DFT results

Calculations on HgGeSb2 (I-42d) with the relaxation of a second structure type (r²SCAN) yield a calculated change of the functional's gap to the α-NaFeO2-type form of 0.00 eV and a change of volume to the α-NaFeO2-type form of -19.5 %.